Calculations on thermal atomic layer deposition of TiSi2 on the Si-terminated (021) surface of C49-phase TiSi2 (lattice parameters a < c < b) using TiI4 followed by SiH2I2 (doses: 10 Pa for 2 s then 100 Pa for 10 s, with 5 s purges) with a mean-field microkinetic model on RPBE//rev-vdW-DF2 (worse than guessing on published processes) (remark: this model missed its lab check; no growth of TiSi2; that may be false, as this functional puts deposition too far uphill; not yet steady) yield a net per-cycle Si growth at 200 °C of 0.00 atoms/nm² and a net per-cycle Ti growth at 200 °C of -0.013 atoms/nm².